First-principles data

Q: What does r²SCAN give for BaLaPd2Ga2 (P-3m1, no. 164)?
A: The calculated band gap is 0.00 eV.

Task: estimate the HSE result for the (11-20) surface plane of ScRu2CoGa4 (R-3m, no. 166) (8.5 Å thick).
Answer: calculated band gap 0.00 eV

Q: What does HSE give for IrSiTe (P21/c, no. 14)?
A: The calculated band gap is 1.55 eV.

Task: estimate the HSE06+D3 result for a two-dimensional (2D) nanosheet of SbAsO3 (P21/c, no. 14) (1-layer slab).
Answer: calculated band gap 5.18 eV

Task: estimate the r2SCANh result for InAl4AsP4 (Imm2, no. 44).
Answer: calculated band gap 1.86 eV

Q: What does HSE give for the (001) surface plane of Sr2AlO4 (I4/mmm, no. 139) (6.2 Å thick)?
A: The calculated band gap is 0.00 eV.

Q: What does rVV10 give for the (001) surface plane of caesium ozonide (P21/c, no. 14) (7.7 Å thick) (remark: doubtful: the cells may differ in a second way, such as a distortion that only some of them made, so their differences needn't come from the stated change)?
A: The calculated band gap is 0.64 eV.

Task: estimate the HSE result for the (100) surface of IrCo2Pt (P4/nmm) (5.6 Å film).
Answer: calculated band gap 0.00 eV

Task: estimate the PBEsol+DMFT result for a thin film exposing the (10-10) face of triiron aluminide (t_film ≈ 9 Å, surface ∥ parent {10-10}_hex, Ru replacing the outermost Fe).
Answer: calculated band gap 0.00 eV

Task: estimate the optPBE-vdW result for NpPd3 (P63/mmc).
Answer: calculated band gap 0.00 eV

Q: What does r²SCAN give for the (010) surface plane of Sc5TiAs6 (C2/m, no. 12) (5.7 Å thick)?
A: The calculated band gap is 0.00 eV.

Q: What does HSE give for ZnPbF6 (R-3, no. 148)?
A: The calculated band gap is 4.19 eV.

Q: What does GGA-PBEsol give for MgHf5N6 (C2/m, no. 12)?
A: The calculated band gap is 0.00 eV.

Task: estimate the HSE06+D3(BJ) result for a two-dimensional (2D) nanosheet of SnGeBi4Se8 (Cm, no. 8) (1-layer slab).
Answer: calculated band gap 0.26 eV

Q: What does r²SCAN give for the (11-20) surface plane of La2RhAs2 (P63/mmc, no. 194) (8.5 Å thick)?
A: The calculated band gap is 0.00 eV.

Task: estimate the r²SCAN result for the (001) surface plane of Y3Se2S2 (C2/m, no. 12) (6.8 Å thick).
Answer: calculated band gap 0.00 eV

Q: What does MS-B86bl give for the (001) surface plane of CaMg2Cu2 (C2/m, no. 12) (10.0 Å thick)?
A: The calculated band gap is 0.00 eV.

Task: estimate the HSE result for a thin film exposing the (010) face of ZrRuIn (~12 Å thick ({001} of the parent tetragonal lattice), outermost In replaced by Cd).
Answer: calculated band gap 0.00 eV

Q: What does HSE give for CdZn2Se3 (P31m, no. 157)?
A: The calculated band gap is 1.94 eV.

Q: What does r2SCAN+rVV10 give for the (001) surface plane of V11Co (Immm, no. 71) (12.3 Å thick)?
A: The calculated band gap is 0.00 eV.

Task: estimate the HSE result for the (110) surface plane of TaRu3Si2 (P4/mmm, no. 123) (8.2 Å thick).
Answer: calculated band gap 0.00 eV

Q: What does r2SCAN+D3(BJ) give for a two-dimensional (2D) nanosheet of SnGeSSe3 (Cm, no. 8) (2L)?
A: The calculated band gap is 0.42 eV.

Q: What does HSE give for Ta4Cr3 (P6/mmm, no. 191)?
A: The calculated band gap is 0.00 eV.

Task: estimate the HSE result for the (10-10) surface plane of HfAu2Al (P63/mmc, no. 194) (11.4 Å thick).
Answer: calculated band gap 0.00 eV